[HSE06 with spin–orbit coupling] chalcopyrite GaAlN2, CB electrons: Seebeck coefficient at 900 K (doping 1e+18 per cm³) = -487 μV/K, Seebeck coefficient at 900 K (doping 1e+19 per cm³) = -294 μV/K, Seebeck coefficient at 900 K (doping 1e+20 per cm³) = -150 μV/K
[DFT (r2SCAN)] Sr2TaN3 [C2/c], at 600 K: lattice thermal conductivity within one 100 nm grain (a) = 1.4 W/(m K), lattice thermal conductivity within one 100 nm grain (b) = 1.1 W/(m K), lattice thermal conductivity within one 100 nm grain (c) = 1.1 W/(m K)
[r2SCAN+rVV10] Ba4Fe2S4I5 [I4/m], at 300 K: lattice thermal conductivity within one 100 nm grain (a) = 0.68 W/(m K), lattice thermal conductivity within one 100 nm grain (b) = 0.68 W/(m K), lattice thermal conductivity within one 100 nm grain (c) = 1.1 W/(m K)
[DFT (r2SCAN)] alpha-BaAlF5: elastic constant (C44) = 27.2 GPa, elastic constant (C55) = 26.4 GPa, elastic constant (C66) = 45.5 GPa
[DFT (r2SCAN)] SrCaF4 [I4_1/amd], at 600 K: cubic forces at classical thermal displacements percent of harmonic = 28, four phonon percent of heat carrying phonons scattering = 15, tunnelling percent of conductivity = 26
[DFT (r2SCAN)] EuFe4Al8 [I4/mmm]: vibrational free energy (50 K) = 44 meV/atom, vibrational free energy (100 K) = 43 meV/atom, vibrational free energy (200 K) = 31 meV/atom, vibrational free energy (298 K) = 10 meV/atom, vibrational free energy (600 K) = -95 meV/atom, vibrational free energy (1000 K) = -292 meV/atom
[HSE06 with spin–orbit coupling] CaSn4Te5 [Immm], holes in the valence band: Seebeck coefficient at 600 K (doping 1e+18 per cm³) = 360 μV/K, Seebeck coefficient at 600 K (doping 1e+19 per cm³) = 216 μV/K, Seebeck coefficient at 600 K (doping 1e+20 per cm³) = 145 μV/K, Seebeck coefficient at 600 K (doping 1e+21 per cm³) = 52 μV/K
[r2SCAN and r2SCAN+rVV10] MgHgCd2S4 [I-42m]: refractive indices for light polarised (across c) = 2.339, refractive indices for light polarised (along c) = 2.348
[DFT (r2SCAN)] GaAlAsP [R3m]: energy above hull = 32 meV/atom, cohesive energy = 3.74 eV/atom, density = 3.90 g/cm³
[r2SCAN and r2SCAN+rVV10] La4N2Te2Se [C2/m]: static dielectric constant = 20.2
[r2SCAN+rVV10] GaAlS3 [Cmc21], at 300 K: lattice thermal conductivity within one 100 nm grain (a) = 8.0 W/(m K), lattice thermal conductivity within one 100 nm grain (b) = 0.64 W/(m K), lattice thermal conductivity within one 100 nm grain (c) = 6.6 W/(m K)
[r2SCAN with spin–orbit coupling] GeSeS [Pmm2], CB electrons (remark: The undoped crystal's own electrons and holes change the coefficient by 10 μV/K or more up to 10¹⁹ per cm³ at 600 K and up to 10¹⁹ at 900 K, and the second set's often at heavier doping and lower temperature too. Those values hang on the gap, and on giving electrons and holes the same relaxation time. r2SCAN usually makes a gap too narrow. HSE06 gives these bands a gap of 0.92 eV): highest power factor over relaxation time (300 K) = 6.9 ×10¹⁰ W/(m K² s), highest power factor over relaxation time (600 K) = 24 ×10¹⁰ W/(m K² s), highest power factor over relaxation time (900 K) = 50 ×10¹⁰ W/(m K² s)
[DFT (r2SCAN)] LaPtCrO6 [P-31c] (remark: without LO-TO splitting): highest zone-center phonon frequency = 676 cm-1
[r2SCAN with spin–orbit coupling] uklonskovite (NaMg(SO4)F·2H2O), CB electrons: Seebeck coefficient at 900 K (doping 1e+18 per cm³) = -554 μV/K, Seebeck coefficient at 900 K (doping 1e+19 per cm³) = -356 μV/K, Seebeck coefficient at 900 K (doping 1e+20 per cm³) = -171 μV/K
[r2SCAN with spin–orbit coupling] olivine-type Mg2SnS4, holes in the valence band: Seebeck coefficient at 600 K (doping 1e+18 per cm³) = 736 μV/K, Seebeck coefficient at 600 K (doping 1e+19 per cm³) = 538 μV/K, Seebeck coefficient at 600 K (doping 1e+20 per cm³) = 341 μV/K, Seebeck coefficient at 600 K (doping 1e+21 per cm³) = 155 μV/K
[r2SCAN+rVV10] KPrS2 [R-3m], at 600 K: cubic forces at classical thermal displacements percent of harmonic = 30, four phonon percent of heat carrying phonons scattering = 14, tunnelling percent of conductivity = 5